| formula | symmetry | functional | hole mass (harmonic mean over directions) [m_e] |
|---|---|---|---|
| CaZnO2 | Cmmm, No. 65 | DFT-LDA | 3.639 |